The reaction SiH3(g) + Cl* → SiH3Cl(g) (abstraction by a radical) at a surface Ge atom next to Ge on chlorine-passivated silicon (001) surface with 2×1 periodicity (slab model with a 2.36 nm² lateral cell) was studied in transition-state theory on HSE06-D3(BJ)//r²SCAN+rVV10 (remark: r2SCAN+rVV10 missed its lab check on barriers; a barrierless path may exist), where its lg(r/s⁻¹) per free surface site, gas → TS, 1 Torr, 400 °C equals 4.6, its lg(r/s⁻¹) per free surface site, gas → TS, 1 Torr, 600 °C equals 4.6, its lg(r/s⁻¹) per free surface site, gas → TS, 1 Torr, 800 °C equals 4.5 and its lg(r/s⁻¹) per free surface site, gas → TS, 1 Torr, 1000 °C equals 4.5. the gas-phase reaction Si(NHEt)(NMe2)3 → SiH(NMe2)3 + HN=CHMe was studied in r²SCAN-D4//PBE0-D3(BJ) (remark: not checked against measurements), where its enthalpy of reaction at 298 K equals 159.1 kJ/mol. Within r²SCAN+rVV10//rev-vdW-DF2, the bond scission of adsorbed SiClCH3 that gives SiCH3* and Cl* on molybdenum (110) (remark: the same calculation in rev-vdW-DF2 missed its lab check; the saddle is mainly another motion than the bond's breaking) is found to have an activation barrier relative to the adsorbed reactant of 0.04 eV. S substituting for Co at the coincidence interface of CoAl(110) with Si-terminated 3C-SiC(111) (solute coverage 1 atom per 0.90 nm², 8:11 coincidence cell, 12.4° rotation, SiC strained 3.1% and -3.3%) was studied in r²SCAN (remark: not checked against measurements; an idealized interface, with no sites tried inside the SiC; the host has moments that may be an artifact; the interface was relaxed in a higher electronic state), where its free surface segregation energy, bulk CoAl substitutional site → CoAl fracture surface (negative when surface-bound) equals -4.55 eV. The reaction O-[C3H9Si]* + Mo(NtBu)2(NMe2)2 → O-Mo(NtBu)2(NMe2)* + [C3H9Si]NMe2 (Mo(NtBu)2(NMe2)2 = bis(tert-butylimido)bis(dimethylamido)molybdenum) at a full inhibitor layer of (dimethylamino)trimethylsilane (bound by SiMe3(NMe2) + H* → SiC3H9* + C2H7N; 2.7 per nm²) on amorphous Al2O3 surface bearing 7.2 OH groups per nm² (1.11 nm² of surface per supercell) was studied in HSE06-D3(BJ)//r²SCAN+rVV10 (remark: not checked against measurements; one patch of a glass that a learned potential made; the slab has a lower form), where its E_TS − E(separated reactants) equals 1.42 eV, its energy of the adsorbed products relative to the separated reactants equals 0.57 eV and its energy of the separated products relative to the separated reactants equals 0.81 eV. Within r²SCAN on HSE06 geometries, Ti on Zr's site in monoclinic ZrO2 (space group P21/c) (charge +2, spin 1, about C1 symmetry, nucleus: Zr with 7 O at 2.02 to 2.33 Å, 2.33 Å from the atom with the most spin) (remark: hardly checked against measurements for such a metal; a lower, rearranged state exists; the isotropic part lacks core polarization; in a test radical the isotropic part was over 25% off the all-electron value) is found to have a ⁹¹Zr dipolar hyperfine term T (A∥ = a_iso + 2T) of -0.18 MHz. the oxidation of the Si-Ge bond in the SiGe cluster model SiH3-GeH3 by aqueous peracetic acid (3 additional explicit water molecules, 1 M etchant, single-step oxidation) was studied in PBE0-D3(BJ)/SMD//B3LYP-D4 (remark: this method missed its lab check), where its G(reactant complex) − G(separated reactants) at 25 °C equals 22.9 kJ/mol, its Gibbs energy of the transition state relative to the separated reactants (Si-O forms, Ge-O forms, Si-Ge breaks, O-O breaks and H transfer, 25 °C) equals 100.8 kJ/mol and its Gibbs free energy of the product complex relative to the separated reactants at 25 °C equals -393.0 kJ/mol. Within r²SCAN+rVV10, wurtzite AlN with 16.7% Mg and 16.7% Zr on the cation sublattice (no applied stress, one SQS realization with cell contents Al32Mg8Zr8N48) (remark: this method missed its lab check) is found to have a piezoelectric coupling coefficient k_t^2 of 17.5 %. Within r²SCAN, an O atom (neighbours Zn at 1.83 Å (which has 4 O), Zn at 1.90 Å (4 O), Zn at 1.90 Å (4 O); 3.15 Å from the defect) at an O vacancy (charge 0; the missing O was bonded to 4 Zn; nearest metals Zn at 1.4 Å, Zn at 1.9 Å, Zn at 1.9 Å, Ga at 3.3 Å and Zn at 3.5 Å) in gallium zinc oxide (amorphous, 1 Ga per 5 Zn) (remark: such values missed their lab check; a learned potential made the glass) is found to have a NQCC C_Q for ¹⁷O of 4.55 MHz and an EFG asymmetry parameter η of 0.42. Within transition-state theory on rev-vdW-DF2//r²SCAN+rVV10, RuO4 adsorbed on a full inhibitor layer of ethanol (bound by EtOH → C2H5O* + ½ H2; 4.7 per nm²) on bare (111) face of copper (surface cell area 1.48 nm², p = 10 Pa) (remark: not checked against measurements; the inhibitors move aside, over an unknown barrier; with estimated vibrations) is found to have a common logarithm of the fraction of sites occupied by the intact molecule at equilibrium at 250 °C, disregarding reactions of 0.0. Within r²SCAN+rVV10, wurtzite AlN with 8.33% Zn and 8.33% Ge on the cation sublattice (no applied stress, one SQS realization with cell contents Al40Zn4Ge4N48) is found to have a longitudinal acoustic velocity along c (open circuit) of 10.28 km/s. Within r²SCAN-D4/SMD//B3LYP-D4, the aqueous reaction HF + SiHF(GeH3)2 → SiF2(GeH3)2 + H2 (undissociated molecules at 1 mol/L in pure water, no explicit solvent) (remark: checked against only a few measurements; the continuum hydrates HF too weakly) is found to have a ΔG at 25 °C of -112.0 kJ/mol.